r²SCAN run on FeCoPt2 (#8), neutral Pt vacancy (V_Pt) (next to 4 Co, 3 Fe and 5 Pt), 36-atom supercell, elemental reference states (remark: doubtful: this method may have relaxed the cell to another structure than the given one) finished: formation energy = 1.97 eV
HSE06 run on ordered In0.5Ga0.5Se0.75Te0.25, neutral Ga vacancy (V_Ga) (next to 1 In, 1 Se and 2 Te) in a sheet, 32-atom supercell, elemental reference states (remark: doubtful: it includes the strain energy of another functional's geometry) finished: formation energy = 2.69 eV
PBEsol run on ordered CuIn0.5Al0.5O2 (#51), neutral antisite Cu on the In sublattice (Cu_In), 32-atom supercell, elemental reference states finished: formation energy = 2.45 eV
PBEsol run on Hf6C3N2O (#2), neutral C vacancy (V_C) (site 2 of 2), 36-atom supercell, elemental reference states finished: formation energy = 2.40 eV
PBEsol run on MnAu2Al (#194), neutral Au vacancy (V_Au), 32-atom supercell, elemental reference states (remark: doubtful) finished: formation energy = 0.98 eV
TM run on MgCd6Se6Te (#160), neutral Cd vacancy (V_Cd) (site 6 of 6), 42-atom supercell, elemental reference states (remark: doubtful: it includes the strain energy of another functional's geometry) finished: formation energy = 3.36 eV
HSE06 run on Hf2TaAlC3 (#160), neutral antisite C on the Al sublattice (C_Al), 28-atom supercell, elemental reference states (remark: doubtful: it includes the strain energy of another functional's geometry) finished: formation energy = 3.87 eV
r²SCAN run on Sc3InGa2N6 (Amm2), neutral Sc vacancy (site 1 of 3), 24-atom cell, from the pure elements finished: formation energy = 9.68 eV
PBEsol run on Ga5Al2P7 (R3m), neutral P-on-Ga antisite (site 4 of 5), 42-atom cell, from the pure elements finished: formation energy = 2.70 eV
HSE06 run on Zr4MoIn3 (#123), neutral In vacancy (V_In) (12-fold site), 32-atom supercell, elemental reference states (remark: doubtful: it includes the strain energy of another functional's geometry) finished: formation energy = 1.94 eV
SevenNet-l3i5 (machine-learned potential) run on TiTa2NbCo8 (#25), neutral Co vacancy (V_Co) (site 1 of 4), 24-atom supercell, elemental reference states finished: formation energy = 1.50 eV
SCAN+rVV10 run on In3PAs2 (P3m1), neutral In vacancy (site 6 of 6), 48-atom cell, from the pure elements (remark: doubtful: it includes the strain energy of another functional's geometry) finished: formation energy = 3.51 eV